DFT results

tetragonal barium titanate in P4mm, #99
functional: HSE06
calculated band gap: 3.2 eV
measured: band gap 3.4 eV (bulk)